DFT results

divanadium nitride in P-31m, Pd on the vanadium site, rich limits set by the pure elements or spontaneous vacancies, ignoring other compounds / optB86b-vdW on r2SCAN geometries (remark: not checked against measurements) / solution energy of Pd under V-rich conditions, relative to bulk Pd: 2.92 eV / solution energy of Pd under N-rich conditions, relative to bulk Pd: 1.27 eV
an extra Ir atom in amorphous HfAl2O5, charge +3, Fermi level at mid-gap, mean over cells' lowest sites / r2SCAN+rVV10 on r2SCAN geometries (remark: not checked against measurements; a learned potential made the glass; the glass settled further in some cells) / solution energy with bulk iridium as the reference state: 4.78 eV / E_sol (ref. free Ir atom): -2.79 eV
Ta4N5 in I4/m, vanadium interstitial / RPBE on r2SCAN geometries (remark: not checked against measurements) / E_sol(V) vs. bulk V: 0.54 eV
tungsten disilicide in I4/mmm, Cl bound to the Si vacancy, Cl next to 5 W and 5 Si, including the vacancy's formation, Cl taken from HCl with release of H2, removed Si referred to the pure element / RPBE on rescaled r2SCAN geometries (remark: not checked against measurements; vacancy energies converge slowly with the cell's size in this crystal) / energy of solution ΔE_sol (ZPE not included): 5.04 eV / solution energy E_sol with r²SCAN ZPE: 5.04 eV